{"compound": "dissociation of adsorbed Rh(CH2CHCH2)3 into adsorbed Rh(CH2CHCH2)2(CH2CHCH) and H on NH-precovered Rh(111) (5.7 NH per nm²)", "system": "cell cross-section 1.57 nm^2", "method": "harmonic transition-state theory on r²SCAN+rVV10//rev-vdW-DF2", "remark": "the same calculation in rev-vdW-DF2 missed its lab check on clean surfaces' barriers; the barrier may be too low, as DFT didn't follow the whole path; DFT didn't follow the whole path; the slab's lower magnetic state isn't used; may be too fast, as any rise to the separated fragments isn't counted", "log₁₀ of the forward rate constant kf (s⁻¹) at 200 °C": 6.9, "log₁₀ of the forward rate constant kf (s⁻¹) at 300 °C": 7.8, "log₁₀ of the forward rate constant kf (s⁻¹) at 400 °C": 8.4}
{"compound": "T-phase (P42/nmc) Hf0.5Zr0.5O2 (101) film with 3 layers of metal ions and vacuum on both sides", "system": "indices defined for lattice constants 3.6, 3.6, 5.2 Å, hafnium and zirconium occupying alternate planes, double-sided adsorption with 4 H2O per side in a 45 Å² cell", "method": "r²SCAN+rVV10", "remark": "not checked against measurements; it may have no barrier to the lower form; only metastable", "energy above the monoclinic bulk (space group P21/c), with H2O referenced to the free molecule at 0 K [meV per cation]": -46.4, "E − E_min (E_min: lowest energy found for this film) [meV per cation]": 5}
{"compound": "substitutional Ag at the Nb site 1.2 Å below the Si-terminated NbSi2(10-12) surface", "method": "rev-vdW-DF2", "height of Ag relative to the top atomic plane of the clean surface [Å]": -1.04, "off-site displacement of Ag [Å]": 0.15, "closest silver–silicon contact distance [Å]": 2.66, "closest silver–niobium contact distance [Å]": 3.18, "Ag Bader charge [e]": -0.23, "maximum host-atom displacement [Å]": 0.49}
{"compound": "amorphous In-Ga-Zn oxide (In:Ga:Zn = 1:3:6)", "system": "O atom (bonded to 2 Ga and 1 Zn; 3.29 Å from the defect) at interstitial H (charge +1; as a hydroxyl; nearest metals Ga at 2.4 Å, Zn at 2.6 Å, Zn at 2.7 Å, Zn at 2.8 Å and Ga at 3.2 Å)", "method": "HSE06 on r²SCAN geometries", "remark": "such values missed their lab check; a learned potential made the glass", "oxygen-17 quadrupolar coupling C_Q [MHz]": 5.06}